r2SCAN meta-GGA gives a freestanding sheet of ZrTaSnSe₄S₂ (remark: doubtful: it includes the strain energy of another functional's geometry) an energy of mixing from ZrTaSnS6 and ZrTaSnSe6 as such sheets of -3.212 meV/atom.

MACE-MPA-0 (machine-learned potential) gives a freestanding sheet of ZrTaSnSe₂S₄ an energy of mixing from ZrTaSnS6 and ZrTaSnSe6 as such sheets of -7.156 meV/atom.